DFT results

We ran rev-vdW-DF2 on a 3-atom Au cluster on the hydroxylated m-HfO₂ (-111) surface, with terminal and bridging OH coverages of 2.3 and 2.3 nm⁻² (lowest-energy isomer identified, without surface reaction) (remark: the same calculation in r2SCAN+rVV10 missed its lab check) and found that its energy gain per atom on clustering of isolated adatoms (positive if clustering is favorable) is 1.03 eV, its single-atom removal energy, referenced to an isolated adatom on the surface is 0.65 eV, its excess energy per atom relative to the bulk metal is 1.36 eV and its binding energy per atom relative to free atoms (positive = bound) is 2.01 eV.
When a struck Al lattice atom in AlSb (F-43m) (144-atom simulation box at 0 K, individual trajectory at recoil energy 9.95 eV, 4 bonded Sb neighbours, impulse along [0.27 -0.77 1] at 48° to the direction towards one of them, Al atom 4.2 Å forward along the recoil axis and 1.1 Å off it) is calculated with RPBE on r2SCAN geometries (remark: not checked against measurements), the excess potential energy ΔE_pot over the pristine lattice at the trajectory's highest-energy snapshot is 7.20 eV.
We ran rev-vdW-DF2 on an interstitial Cl atom beneath the Rh(110) surface (1.6 chlorine atoms per nm², in the most stable of the sites lying 2.15 to 4.3 Å under the surface) (remark: metastable, as a structure with a displaced host atom lies over 1 eV lower) and found that its largest atomic displacement in the host lattice is 0.41 Å and its elastic energy of the host crystal is 2.92 eV.
When an O vacancy near the interface of amorphous ZrO2 on amorphous Al2O3 (0.1 Å into the amorphous Al2O3 from interface 1) is calculated with HISS (remark: one site in one model; one charge is only metastable; the glass itself may hold the carrier; the same calculation in HSE06 missed its lab check), the thermodynamic charge-state transition energy (-1/-2) measured from the valence band top of amorphous ZrO₂ is 5.95 eV.